Simulation summary

[r2SCAN on r2SCAN+rVV10 geometries] clean (0001) surface of ruthenium, surface Ru atom (bonded to 9 Ru, and to 2 C of the adsorbate; 0.1 Å above the adsorbate-free surface's top heavy atom; one of 3 alike) beside intact adsorbed benzaldehyde, coverage 0.99 per nm²: Bader charge of Ru (ground state) = 0.08 e, Bader charge of Ru (with the core hole, counting its charge) = -0.21 e, range of the initial-state Ru 3d5/2 shifts over the like atoms (highest less lowest) = 0.09 eV